Computed values

## RuIrNi2Al4 (R-3m), (11-20) surface, 6.2 Å film
r²SCAN results
density of electronic states g(E) within roughly 0.2 eV on either side of the Fermi level: 0.446 states/eV per atom

## S2 Te2 Y3(001) slab (C2/m), 21.5 Å slab
r²SCAN results
density of electronic states g(E) within roughly 0.2 eV on either side of the Fermi level: 0.270 states/eV per atom